Simulation summary

With r2SCAN, we obtain for Sc16Cu32Ga15As (space group No. 229) a formation energy of -0.4 eV/atom.
With r2SCAN, we obtain for AgBiO2 (space group No. 11) an electronic permittivity of 5.85.
With r²SCAN+U, we obtain for a neutral oxygen vacancy (VO) in CaLaCoNbO6 (space group No. 7) a change of the net moment by a vacancy of 0.00 μB.
With r²SCAN+rVV10, we obtain for Ta2NiSe4 (space group No. 164) (remark: the magnetic order is undecided) a net magnetic moment of 0.0 μB/atom.
With DD-r²SCANH with spin-orbit coupling, we obtain for Mg3Te2Se (space group No. 36) a calculated band gap of 4.0 eV.
With r²SCAN+rVV10, we obtain for Cd2CoBr6 (space group No. 162) a density of 5.14 g/cm³, an energy above competing phases of 12 meV/atom and a cohesive energy of 2.73 eV/atom.
With r2SCAN, we obtain for ScV2Ga4 (space group No. 139) a shear modulus of 84 GPa and a Young's modulus of 200 GPa.
With r²SCAN+rVV10, we obtain for a neutral tin vacancy (VSn) in Li2SnSe3 (space group No. 9) (at the Sn-rich extreme) a formation energy of 3.1 eV.
Calculations on interstitial aluminum (Al_i) in Zr4N5 (space group No. 12) with r2SCAN yield a change of the cell's net moment with one Al atom added of 0.00 μB.
Calculations on YNiGe2 (space group Cmcm) with r2SCAN yield a formation energy of -0.7 eV/atom.
With r2SCAN, we obtain for PrGa2Al2 (space group I4/mmm) a density of 5.60 g/cm³, an energy above competing phases of 1 meV/atom and a states at Fermi level of 0.41 per eV per atom.
With r2SCAN, we obtain for Ti6IrGa (space group Pm-3) a formation energy of -0.5 eV/atom.